DFT results

1. Mg2WPd9 [P4/mmm]: HSE DOS near E_F (about ±0.4 eV) 0.391 states/eV per atom
2. cubic CoCr3 [Pm-3n]: r²SCAN+rVV10 DOS near E_F (about ±0.4 eV) 0.899 states/eV per atom, electron spin polarization in an energy window around E_F 4.71 %, maximum site-projected spin moment 1.449 μB
3. cubic TaHfK2O6 [Fm-3m], neutral vacant potassium site, 40-atom simulation cell: GGA-PBEsol DOS near E_F (about ±0.4 eV) 0.576 states/eV per atom
4. LaIrPdGa2 [P4/nmm], neutral Pd vacancy, 30-atom cell: mBEEF DOS near E_F (about ±0.4 eV) 0.646 states/eV per atom
5. AlB2-type TaB2 [P6/mmm], gold at the tantalum position, 1 out of 24: r²SCAN DOS near E_F (about ±0.4 eV) 0.291 states/eV per atom
6. monoclinic Ti3ZrHf2N6 [Cm], bismuth at the titanium position (site 3 of 3), 16.7% Bi-doped: HSE (remark: doubtful: the cells may differ in a second way, such as a distortion that only some of them made, so their differences needn't come from the stated change) DOS near E_F (about ±0.4 eV) 0.183 states/eV per atom
7. hexagonal CoFe2 [P-6m2], palladium at the cobalt position, 1 out of 18: LDA DOS near E_F (about ±0.4 eV) 1.728 states/eV per atom, electron spin polarization in an energy window around E_F -14.02 %, net magnetic moment of the simulation cell (spin only) 109.2 μB, maximum site-projected spin moment 2.339 μB
8. HfRhP [P31m], neutral Hf-on-Rh antisite, 27-atom cell: r²SCAN DOS near E_F (about ±0.4 eV) 0.440 states/eV per atom